Within PBEsol, MgPb2Sn2S5 in R3m (remark: without LO-TO splitting) is found to have a highest optical phonon frequency at Γ of 272 cm-1.
Within PBEsol, Cr8V in I4/mmm (remark: without LO-TO splitting) is found to have a highest optical phonon frequency at Γ of 371 cm-1.
Within EAM (force field), AlW5Ta6 in Immm (remark: without LO-TO splitting) is found to have a highest optical phonon frequency at Γ of 289 cm-1.
NaHClBr in Cm was studied in PET-OMAD-S (machine-learned potential) (remark: without LO-TO splitting), where its highest optical phonon frequency at Γ equals 1241 cm-1.
Within PET-OMAD-S (machine-learned potential), Nb8Ir in Fmmm (remark: without LO-TO splitting) is found to have a highest optical phonon frequency at Γ of 212 cm-1.
Within PET-OMat-S (machine-learned potential), Zn2HgTe3 in P3m1 (remark: without LO-TO splitting) is found to have a highest optical phonon frequency at Γ of 174 cm-1.
Within PBEsol, RuVO3 in P-1 (remark: without LO-TO splitting) is found to have a highest optical phonon frequency at Γ of 616 cm-1.
HgZn4S3Te2 in Cm was studied in Stillinger-Weber (force field) (remark: without LO-TO splitting), where its highest optical phonon frequency at Γ equals 446 cm-1.
Ti5Co6Cu in Immm was studied in PET-OMat-S (machine-learned potential) (remark: without LO-TO splitting), where its highest optical phonon frequency at Γ equals 296 cm-1.
Within PBEsol, PtTi2 in I4/mmm (remark: without LO-TO splitting) is found to have a highest optical phonon frequency at Γ of 327 cm-1.
Within EAM (force field), Al4AgCo2 in R-3m (remark: doubtful: it relaxed to a cell whose proportions differ from the given one's by over 8%; without LO-TO splitting) is found to have a highest optical phonon frequency at Γ of 306 cm-1.
Cu6NiSc2 in C2/m was studied in MACE-MPA-0 (machine-learned potential) (remark: without LO-TO splitting), where its highest optical phonon frequency at Γ equals 243 cm-1.
Within PET-OMat-S (machine-learned potential), Ag4Au in I4/mmm (remark: without LO-TO splitting) is found to have a highest optical phonon frequency at Γ of 151 cm-1.
Within PET-OMat-S (machine-learned potential), HfTiSi4 in Pmma (remark: without LO-TO splitting) is found to have a highest optical phonon frequency at Γ of 439 cm-1.
Zn3CdS2Te2 in P3m1 was studied in PET-MAD-S 1.6 (machine-learned potential) (remark: without LO-TO splitting), where its highest optical phonon frequency at Γ equals 312 cm-1.
Within PBEsol, ZnTi2O in Cmcm (remark: without LO-TO splitting) is found to have a highest optical phonon frequency at Γ of 542 cm-1.
Within MACE-MPA-0 (machine-learned potential), Ni3AgSn2Sb in Cm (remark: without LO-TO splitting) is found to have a highest optical phonon frequency at Γ of 220 cm-1.
Zr3NbBi in C2/m was studied in PBEsol (remark: without LO-TO splitting), where its highest optical phonon frequency at Γ equals 207 cm-1.
PdBaSbO6 in P312 was studied in r²SCAN (remark: without LO-TO splitting), where its highest optical phonon frequency at Γ equals 643 cm-1.
Within Stillinger-Weber (force field), Zn2Cd3SeTe4 in R3m (remark: without LO-TO splitting) is found to have a highest optical phonon frequency at Γ of 267 cm-1.
Within PBEsol, PdKCsH4 in I-4m2 (remark: without LO-TO splitting) is found to have a highest optical phonon frequency at Γ of 1865 cm-1.
Within PBEsol, BaAuSn in P-6m2 (remark: without LO-TO splitting) is found to have a highest optical phonon frequency at Γ of 136 cm-1.
Ti3Se in Cmcm was studied in PBEsol (remark: without LO-TO splitting), where its highest optical phonon frequency at Γ equals 305 cm-1.
Within rVV10, AlGaSeS in P-3m1 (remark: without LO-TO splitting) is found to have a highest optical phonon frequency at Γ of 408 cm-1.
Within PBEsol, Pt5Ge2 in C2/c (remark: without LO-TO splitting) is found to have a highest optical phonon frequency at Γ of 261 cm-1.
Within PBEsol, Rh8Ir in I4/mmm (remark: without LO-TO splitting) is found to have a highest optical phonon frequency at Γ of 232 cm-1.
Within PBEsol, Ge4S2SeTe in P2_1/m (remark: without LO-TO splitting) is found to have a highest optical phonon frequency at Γ of 213 cm-1.
RuNb2 in P-3m1 was studied in PET-OMat-S (machine-learned potential) (remark: without LO-TO splitting), where its highest optical phonon frequency at Γ equals 234 cm-1.
Zn2CaSr3 in P4mm was studied in MACE-MPA-0 (machine-learned potential) (remark: without LO-TO splitting), where its highest optical phonon frequency at Γ equals 134 cm-1.
Ca2RbCl5 in Immm was studied in PET-OMAD-S+D3(BJ) (machine-learned potential) (remark: without LO-TO splitting), where its highest optical phonon frequency at Γ equals 273 cm-1.
GaZn2Rh in P2_1/m was studied in PET-OMAD-S (machine-learned potential) (remark: without LO-TO splitting), where its highest optical phonon frequency at Γ equals 252 cm-1.
InZnMg in P-6m2 was studied in PBEsol (remark: without LO-TO splitting), where its highest optical phonon frequency at Γ equals 182 cm-1.